With HSE06 (relaxed in HSE06), we obtain for a single Cl-for-O substitution in an amorphous oxide with cation composition In:Ga:Zn = 3:2:1 (mean over sites, Fermi level at the conduction band minimum, against ½Cl2 and ½O2) (remark: a learned potential made the glass; not checked against measurements) an energy required to form the defect in charge state +1 of 1.82 eV.

With DD-PBE0, we obtain for interstitial fluorine in amorphous indium zinc oxide (In:Zn = 2:1) (fluoride site at q = -1, bond lengths F–Zn 2.04 Å, F–In 2.21 and 2.54 Å, Fermi level at the CBM, relative to ½F2) (remark: a learned potential made the glass; not checked against measurements; one site in one model) an energy required to form the defect in charge state -1 of -2.67 eV.

With rev-vdW-DF2, we obtain for the MoO(OH)I2/Mo(110) adsorption system (remark: this method missed its lab check) a ΔE_form (ref. Mo(s), HI(g), H2O(g), H2(g)) of -6.49 eV.

Calculations on Ti(CH3)(NH3)Cp2 adsorbed on N/Ti-terminated TiN(100) with r²SCAN+rVV10//rev-vdW-DF2 (remark: the same calculation in rev-vdW-DF2 missed its lab check) yield a ΔE_form (ref. Ti(s), CH4(g), NH3(g), H2(g)) of 10.56 eV.

Calculations on a single F-for-O substitution in an amorphous oxide with cation composition In:Ga:Zn = 2:1:3 (mean over sites, Fermi level at the conduction band minimum, against ½F2 and ½O2) with r²SCAN (remark: a learned potential made the glass; not checked against measurements) yield an energy required to form the defect in charge state +1 of -1.37 eV.

With DD-PBE0, we obtain for O_i in a-In-Ga-Zn-O (In:Ga:Zn = 2:3:1) (site of a peroxide dumbbell at defect charge 0, one O lying 1.94 Å from Ga and 2.12 Å from In, its partner 2.00 Å from Ga and 2.61 Å from In, Fermi level at EC, half of one O2 molecule as reference) (remark: a learned potential made the glass; not checked against measurements, and a related check on crystals missed; one site in one model; includes a lasting rearrangement of the glass) an energy required to form the defect in charge state -2 of -2.67 eV.

Calculations on O_i in a-In-Ga-Zn-O (In:Ga:Zn = 1:4:1) (at a site where it rests at charge 0 as a peroxide ion, with O bonded to Ga at 1.91 Å, Zn at 1.94 Å, and O bonded to Ga at 1.86 Å, In at 2.26 Å, Fermi level at the conduction band minimum, against ½O2) with HSE06 (relaxed in HSE06) (remark: a learned potential made the glass; not checked against measurements, and a related check on crystals missed; one site in one model) yield an energy required to form the defect in charge state -1 of 0.25 eV and an energy required to form the defect in charge state -2 of -1.51 eV.

Calculations on interstitial O in amorphous In-Ga oxide (In:Ga = 2:1) (at a site where it rests at charge 0 as a peroxide ion, with O bonded to In at 2.12 Å, In at 2.19 Å, and O bonded to In at 2.22 Å, In at 2.25 Å, In at 2.35 Å, Fermi level at the conduction band minimum, against ½O2) with HSE06 (relaxed in HSE06) (remark: a learned potential made the glass; not checked against measurements, and a related check on crystals missed; one site in one model) yield an energy required to form the defect in charge state 0 of 0.86 eV, an energy required to form the defect in charge state -1 of 0.77 eV and an energy required to form the defect in charge state -2 of -0.71 eV.

With r²SCAN+rVV10//rev-vdW-DF2, we obtain for Ta(N(CH3)2)3(NH) adsorbed on N-terminated ε-TaN(10-11) (remark: the same calculation in rev-vdW-DF2 missed its lab check) a ΔE_form (ref. Ta(s), CH4(g), NH3(g), H2(g)) of 0.21 eV.

Calculations on Ru(CH3C(O)CHC(CH2)O)(acac)(CO)2 adsorbed on Ru(10-11) (acac: acetylacetonate) with r²SCAN+rVV10//rev-vdW-DF2 (remark: the same calculation in rev-vdW-DF2 missed its lab check) yield a ΔE_form (ref. Ru(s), CH4(g), H2O(g), H2(g)) of 10.59 eV.

Calculations on MoCpN adsorbed on Mo/N-terminated β-Mo2N(001) with rev-vdW-DF2 (remark: this method missed its lab check) yield a ΔE_form (ref. Mo(s), CH4(g), NH3(g), H2(g)) of 4.57 eV.

With optB88-vdW//rev-vdW-DF2, we obtain for CH3CC adsorbed on Al-terminated θ-CuAl2(001) (remark: the same calculation in rev-vdW-DF2 missed its lab check; the surface itself rearranges) a reaction energy of formation from gaseous CH4 and gaseous H2 of 3.50 eV.

Calculations on surface-bound SiClF on silicon-terminated Mo3Si(110) with rev-vdW-DF2 (remark: this method missed its lab check) yield a formation energy relative to HF(g), SiH4(g), HCl(g) and H2(g) of -2.86 eV.

Calculations on F_i in a-In-Ga-Zn-O (In:Ga:Zn = 2:1:1) (site where it relaxes to a fluoride ion in the -1 charge state, F coordinated to Ga (1.99 Å) and In (2.19 Å), Fermi level at the CBM, relative to ½F2) with HSE06 (relaxed in HSE06) (remark: a learned potential made the glass; not checked against measurements; one site in one model) yield an energy required to form the defect in charge state -1 of -2.94 eV.

Calculations on MoHCp adsorbed on Mo/Si-terminated tetragonal MoSi2(110) with r²SCAN+rVV10//rev-vdW-DF2 (remark: the same calculation in rev-vdW-DF2 missed its lab check) yield an E_form (ref. Mo(s), CH4(g), H2(g)) of 4.50 eV.

With r²SCAN+rVV10//rev-vdW-DF2, we obtain for surface-bound CH3C(CH3)N on aluminum-terminated Al3Ta(110) (remark: the same calculation in rev-vdW-DF2 missed its lab check) a reaction energy to form it from the gases CH4, NH3 and H2 of 2.00 eV.

Calculations on Va_N^{0} in NNb in P-6m2, no. 187 (rich limits from the elemental reference phases or the onset of spontaneous vacancy formation, neglecting secondary compound phases) with RPBE on r²SCAN geometries (remark: not checked against measurements) yield an E_f (Nb-rich) of 1.82 eV and an E_f (N-rich) of 3.73 eV.

With HISS, we obtain for O_i in a-In-Ga-Zn-O (In:Ga:Zn = 5:1:3) (at a site where it rests at charge 0 as a peroxide ion, with O bonded to Ga at 1.92 Å, In at 2.46 Å, In at 2.61 Å, and O bonded to Zn at 2.11 Å, In at 2.15 Å, Fermi level at the conduction band minimum, against ½O2) (remark: a learned potential made the glass; not checked against measurements, and a related check on crystals missed; one site in one model) an energy required to form the defect in charge state 0 of 0.87 eV and an energy required to form the defect in charge state -2 of -1.45 eV.

With HSE, we obtain for interstitial molecular N2 in amorphous InGaZnO4 quenched at 270 K/ps (void-adjacent site where it sits as molecular N2 in charge state 0, neither N bonded to a metal, EF at the CBM, relative to N2 gas) (remark: a learned potential made the glass; not checked against measurements; without dispersion; one site in one model) an energy required to form the defect in charge state 0 of 1.11 eV.

With optB88-vdW//rev-vdW-DF2, we obtain for Sc(cyclo[CCHCHCHCH])Cp adsorbed on Al/Sc-terminated Al3Sc(111) (remark: the same calculation in rev-vdW-DF2 missed its lab check) an E_form (ref. Sc(s), CH4(g), H2(g)) of 7.89 eV.

Calculations on CH3CH adsorption on Ru/Si-terminated CsCl-type RuSi(110) with rev-vdW-DF2 (remark: this method missed its lab check) yield a reaction energy of formation from gaseous CH4 and gaseous H2 of 1.83 eV.

With HISS, we obtain for amorphous gallium zinc oxide (1:5 Ga:Zn) with one O replaced by F (O site with original O–Zn bond lengths of 1.90, 1.95, 1.99 and 2.06 Å, EF at the CBM, referenced to ½F2 and ½O2) (remark: a learned potential made the glass; not checked against measurements; one site in one model) an energy required to form the defect in charge state +1 of 0.14 eV.

With optB88-vdW//rev-vdW-DF2, we obtain for adsorbed CHCHCHCHCH on Rh(111) with preadsorbed CO at 4.0 per nm² (surface cell area 1.01 nm²) (remark: the same calculation in rev-vdW-DF2 missed its lab check on clean surfaces) a reaction energy of formation from gaseous CH4 and gaseous H2 of 3.95 eV and a change in adsorption energy relative to the clean surface (positive = weaker binding) of -0.18 eV.

Calculations on the cyclo-CH(O)CHCHCHCH adsorption structure on Ir(211) with rev-vdW-DF2 (remark: this method missed its lab check) yield a reaction energy to form it from the gases H2O, CH4 and H2 of 3.83 eV.